| compound | symmetry | case | method | remark | result |
|---|---|---|---|---|---|
| orthorhombic Ca3ScNP2 | Immm | - | TASK | - | directionally averaged hole effective mass (harmonic mean) 0.324 m0 |
| hexagonal KCdCO3H | P-6m2 | at the lattice parameters of KCdCO3F | GGA-PBEsol | - | directionally averaged hole effective mass (harmonic mean) 1.364 m0 |
| monoclinic LuHOSe | P21/m | - | GGA-PBEsol | doubtful | directionally averaged hole effective mass (harmonic mean) 0.715 m0 |
| H8NC3Cl | P21/c | - | LDA | - | directionally averaged hole effective mass (harmonic mean) 3.031 m0 |
| trigonal GaAlPAs | P3m1 | biaxially strained by +3% in the (0001) plane, cell otherwise fixed | MS2 | - | directionally averaged hole effective mass (harmonic mean) 0.205 m0; energy difference ΔE with respect to the unstrained lattice 23.38 meV atom⁻¹; average in-plane normal stress (+ tensile, − compressive) 5.464 GPa |
| orthorhombic Ga4AlAs3Sb2 | Imm2 | P = 1 GPa | GGA-PBEsol | doubtful: the gap is so narrow that the bands may be inverted | directionally averaged hole effective mass (harmonic mean) 0.064 m0 |
| monoclinic LaCN2Cl | P21/m | biaxial ε_∥ = -3.6%, (001) plane | vdW-DF | doubtful | directionally averaged hole effective mass (harmonic mean) 1.820 m0 |
| triclinic Pd3P2O8 | P-1 | - | r²SCAN | - | directionally averaged hole effective mass (harmonic mean) 3.085 m0; Hill-averaged shear modulus G_H 29.29 GPa; modulus of elasticity (Hill average) 74.58 GPa; Voigt-Reuss-Hill Poisson ratio ν_VRH 0.273; longitudinal acoustic velocity (polycrystalline average) 4.440 km s⁻¹ |
| monoclinic Mg2SiO4 (magnesium orthosilicate) | C2/m | - | mTASK | - | directionally averaged hole effective mass (harmonic mean) 4.053 m0; median energy of optical transitions 16.16 eV |
| orthorhombic Cs2MgCoAg2S4 | C222 | - | GGA-PBEsol | doubtful | directionally averaged hole effective mass (harmonic mean) 3.129 m0 |
| monoclinic AlNF | C2/m | - | TASK | - | directionally averaged hole effective mass (harmonic mean) 0.364 m0 |
| tetragonal Rb2SnBr2I2 | I4/mmm | - | LAK | - | directionally averaged hole effective mass (harmonic mean) 0.210 m0 |
| Cd2ZnWO6 | P21/c | +1.5% shear strain between [001] and [010] | GGA-PBEsol | - | directionally averaged hole effective mass (harmonic mean) 0.686 m0; energy difference ΔE with respect to the unstrained lattice 0.459 meV atom⁻¹; τ 0.858 GPa |
| Mg3SnSe2Te2 | R3m | +2.4% biaxial strain in the (11-20) plane | GGA-PBEsol | - | directionally averaged hole effective mass (harmonic mean) 0.489 m0; energy difference ΔE with respect to the unstrained lattice 8.413 meV atom⁻¹; average in-plane normal stress (+ tensile, − compressive) 2.224 GPa |
| trigonal Hg3Cd5S7Se | P3m1 | - | BEEF-vdW | - | directionally averaged hole effective mass (harmonic mean) 0.185 m0 |
| RbLi2BrCl2 | Immm | +1.6% uniaxial strain along [010] | TASK | doubtful | directionally averaged hole effective mass (harmonic mean) 1.866 m0 |
| orthorhombic LaTaO4 (lanthanum tantalate) | Cmc21 | uniaxial strain ∥ [100]: -3% | r²SCAN | - | directionally averaged hole effective mass (harmonic mean) 2.248 m0; energy difference ΔE with respect to the unstrained lattice 12.54 meV atom⁻¹; uniaxial tensile stress (negative in compression) -9.275 GPa |
| tetragonal cadmium mercury zinc selenide (Cd2Hg2ZnSe5) | I-4m2 | - | r²SCAN | doubtful: the gap is so narrow that the bands may be inverted | directionally averaged hole effective mass (harmonic mean) 0.096 m0 |
| LiHS | Pmc21 | - | PBEsol+D3(BJ) | - | directionally averaged hole effective mass (harmonic mean) 0.913 m0 |
| ZrTeClI | R3m | - | r2SCAN+D3(BJ) | - | directionally averaged hole effective mass (harmonic mean) 0.846 m0 |
| hexagonal thallium rubidium lanthanum oxide (TlRbLa2O4) | P-6m2 | - | LDA (VWN) | doubtful | directionally averaged hole effective mass (harmonic mean) 1.774 m0 |
| monoclinic Ga2S3 (gallium(III) sulfide) | Cm | - | GLLB-SC | doubtful | directionally averaged hole effective mass (harmonic mean) 1.200 m0 |
| tetragonal potassium strontium cadmium antimonide (K2SrCdSb2) | P-4m2 | at the lattice parameters of Rb2SrCdSb2 | MS2 | doubtful | directionally averaged hole effective mass (harmonic mean) 0.316 m0 |
| trigonal YAl6BN8 | P3m1 | - | GGA-PBEsol | - | directionally averaged hole effective mass (harmonic mean) 1.178 m0 |